Simulation summary

formula  system  method  remark  stable charge with the Fermi level at the VBM of GaN [e]  stable charge with the Fermi level at the CBM of GaN [e]
N dangling bond (backed by three Ga) near the interface of SiO2 on the polar faces of GaN  1.1 Å into the GaN from its (000-1) nitrogen-face interface with SiO2 (interface 2)  HISS  one site in one model; shallow levels aren't counted  0.00  -1